Computed values

Within PET-MAD-S 1.6+D3(BJ) (machine-learned potential), BaSe₂Te [Cc] (remark: doubtful: it relaxed to a cell whose proportions differ from the given one's by over 8%) is found to have a B_0 of 21 GPa. Within PET-OMat-S (machine-learned potential), BiLiRb₂ [Cmcm] is found to have a B_0 of 11 GPa. AlInS₃ [Cmc2₁] was studied in DFT-LDA, where its B_0 equals 42 GPa. Si3GeSn2 [I-4m2] was studied in DFT (PBEsol), where its B_0 equals 67 GPa. Within DFT (PBEsol), Rb3YBr6 [R-3] is found to have a B_0 of 12 GPa. Sn₂Al₃CuCa₃ [P-62m] was studied in PET-OMAD-S (machine-learned potential), where its B_0 equals 55 GPa. Within MACE-MPA-0 (machine-learned potential), Ru₂MnTa [P4/mmm] is found to have a B_0 of 247 GPa. Within MACE-MPA-0+D3(BJ) (machine-learned potential), Al₄GeAs₂Se [I-42m] is found to have a B_0 of 81 GPa.